Computed values

At the DFT (r2SCAN) level, Ba8InGa2 (space group C2/m) shows an average Bader volume per Ba atom of 38.7 Å³, an average Bader volume per In atom of 68.8 Å³ and an average Bader volume per Ga atom of 56.7 Å³.
At the r2SCAN+U level, PuCdKCl$_6$ (space group P-31c) shows an average Bader volume per K atom of 22.6 Å³, an average Bader volume per Cd atom of 16.0 Å³, an average Bader volume per Pu atom of 20.7 Å³ and an average Bader volume per Cl atom of 35.7 Å³.